Within B2GP-PLYP-D3(BJ)//ωB97X-D3(BJ), the gas-phase dissociative ionization e⁻ + MoBr(CO)4 → MoBr(CO)3 + CO⁺ + 2 e⁻ (remark: not checked against measurements) is found to have a thermochemical threshold energy at 0 K of 15.15 eV.

an isolated Ca⁰–Y⁰ atom pair (lowest electronic state found, spin-unrestricted) was studied in scalar-relativistic r²SCAN, where its expectation value of S² (0.25 Å apart) equals 3.77, its expectation value of S² (0.3 Å apart) equals 3.95, its expectation value of S² (0.35 Å apart) equals 3.75, its expectation value of S² (0.4 Å apart) equals 0.78, its expectation value of S² (0.45 Å apart) equals 0.78 and its expectation value of S² (0.5 Å apart) equals 0.78.